## stannite copper cadmium germanium selenide (I-42m, #121), As on the Ge site (AsGe), 1 out of 5
r²SCAN+rVV10 results
M_tot per cell: 0.926 μB
highest spin moment of any atom: 0.096 μB

## Al1 Ga3 Hg2 Se4 (Cm, #8)
GGA-PBEsol results
compression modulus: 20 GPa

## Ca1 Mg3 N6 Nb2 (P1, #1)
HSE results
harmonic average of the effective mass of holes over crystal directions: 0.638 mₑ

## Cu3AsSSe3 (Cm), Ge substituting for As, 1 in 4
DFT-LDA results
mean density of states in a window of roughly ±0.4 eV centred on E_F: 0.389 states/eV per atom

## Hf1 Mo3 V8 (P3m1, #156), neutral vacant vanadium site (Va_V) (site 1 of 4), 36-site supercell, all Δμ = 0 relative to the elemental phases
MACE-MPA-0 (machine-learned potential) results
formation energy: 2.1 eV

## TiNbMo2N4 (P-6m2), neutral Mo vacancy, 32-atom cell, from the pure elements
r²SCAN results
remark: doubtful: it includes the strain energy of another functional's geometry
formation energy: 1.7 eV

## ZrCoC (P-62m)
r²SCAN results
unit cell dimension a: 6.036 Å
c: 3.258 Å
mass per unit volume: 7.857 g/cc
average nearest-neighbor distance: 2.306 Å
shortest interatomic distance: 2.178 Å

## TaPt2Ni (Pmmn)
BLYP results
mean density of states in a window of roughly ±0.2 eV centred on E_F: 0.498 states/eV per atom

## Co1 Fe2 Mn1 Pt2 (P4mm, #99)
DFT-LDA results
remark: doubtful
mean density of states in a window of roughly ±0.2 eV centred on E_F: 1.266 states/eV per atom
spin polarization near the Fermi level: -17.61 %
highest spin moment of any atom: 2.725 μB

## Ge1 Rh2 Si1 Sr1 (Cmme, #67), Sb on the Si site (SbSi), 1 out of 6
HSE results
energy of substitution: 0.6 eV

## Sr8Ca (I4/mmm), (001) surface, 8.8 Å film
r²SCAN results
surface energy per unit area: 0.4 J/m²

## Al1 Pt3 (I4/mcm, #140), As on the Al site (AsAl), 1 out of 8
r²SCAN results
mean density of states in a window of roughly ±0.4 eV centred on E_F: 0.459 states/eV per atom